low-density a-InGaZnO4 model with ρ = 4.75 g·cm⁻³, Ga atom (bonded to 4 O; 3.94 Å from the defect) at interstitial H (charge +1; as a hydroxyl; nearest metals Ga at 2.5 Å, Ga at 2.7 Å, In at 2.8 Å, Ga at 3.3 Å and Ga at 3.9 Å); r2SCAN meta-GGA (remark: not checked against measurements; a learned potential made the glass; includes a lasting rearrangement of the glass; without the cell's charged background, about 0.2 eV higher per unit of positive charge; with the core hole its sign may differ); initial-state Ga 1s binding-energy shift (relative to its element's mean in the defect-free film): -0.20 eV; initial-state Ga 1s binding-energy shift (relative to the same atom without the defect): -0.09 eV